formula	space group	method	remark	result
SrCrTeO6	No. 149	the filling of voids (a learned potential's choice of filling)	-	lithium uptake in atoms per formula unit 1
ordered AuI0.5Cl0.5	No. 38	r2SCAN+rVV10	-	net spin moment 0.00 μB per atom
NbSiSe4Br4	No. 2	HSE06	-	calculated energy gap 1.80 eV
V2O5	No. 35	r2SCAN	-	net spin moment 0.00 μB per atom
Se6Br2	No. 5	r2SCAN+rVV10	-	V/N 30.4 A^3/atom
ErZnAsO	No. 129	GW (G0W0@r2SCAN)	4f levels left out	calculated energy gap 2.06 eV
BaFeNS	No. 63	r2SCAN+rVV10	-	formation energy -1.23 eV atom⁻¹
vaterite CaCO3 (Ama2 model)	-	HSE06	-	calculated energy gap 6.62 eV